Computed values

orthorhombic ordered W₂Al₀.₇₅Ga₀.₂₅ [Immm] | DFT-PBEsol | transverse speed of sound in a polycrystal: 2.547 km/s | elastic Debye temperature: 341.6 K